HfO2 [Pca21], Al on Hf's site, net spin 1 μB at charge 0 and 0 μB at charge -1
functional: DD-r²SCAN
remark: the same atoms are lower as another defect; such values missed their lab check
classical (Franck-Condon) emission energy for radiative electron capture at charge 0: 3.82 eV
Franck-Condon photoionization energy for electron release from charge -1: 6.74 eV
vertical emission energy for radiative capture of a hole by the defect in charge state -1: 0.14 eV
vertical absorption energy for exciting a valence band electron to the defect at charge 0: 3.05 eV

monoclinic zirconia, Zr-site Pt, total magnetic moment 1 μB for q = -1 and 0 μB for q = -2, metastable configuration at q = -1
functional: HSE06 + one-dimensional multiphonon theory
remark: one charge is never the lowest (negative U); the host also self-traps holes; from an extrapolated curve; other routes probably dominate; such values missed their lab check badly, and real capture can be far faster
direct MPE hole capture cross section at 300 K (initial charge -2): 1.6e-19 cm²
direct MPE hole capture cross section at 150 K (initial charge -2): 5.1e-20 cm²
direct MPE hole capture cross section at 450 K (initial charge -2): 5.9e-19 cm²
direct multiphonon rate coefficient for hole capture at T = 300 K into the defect with initial charge q = -2: 1e-12 cm³/s
activation energy of the hole capture cross section near 300 K for charge state -2: 0.07 eV

amorphous Al2O3 with 7.2 OH per nm², C atom (bonded to O and 2 C; one of 2 alike) of intact adsorbed 2,2,6,6-tetramethyl-3,5-heptanedione (enol), coverage 0.45 per nm²
functional: r²SCAN+rVV10
remark: one small patch, and a learned potential made the glass; the surface is metastable, as it has a lower form
bond distance R(C–O): 1.31 Å
shortest C–C bond: 1.38 Å
length of the longest carbon–carbon bond: 1.51 Å
z − z(top heavy atom of the adsorbate-free surface): 1.0 Å

Ni2Si [Pnma], interstitial Ge
functional: RPBE on r²SCAN geometries
remark: not checked against measurements; it pushes an atom of Si off its site
solution energy of Ge relative to bulk Ge: 3.88 eV